Calculated properties

Within r2SCAN-D4//PBE0-D3(BJ), the gas-phase reaction GaCl2(OiPr) → GaCl2 + OiPr (remark: not checked against measurements) is found to have a bond dissociation energy at 298 K (as an enthalpy) of 342.3 kJ mol⁻¹.
the gas-phase reaction SnH2(CO) → SnH2 + CO was studied in ωB97M(2)//PBE0-D3(BJ) (remark: not checked against measurements), where its bond dissociation energy at 298 K (as an enthalpy) equals 42.2 kJ mol⁻¹.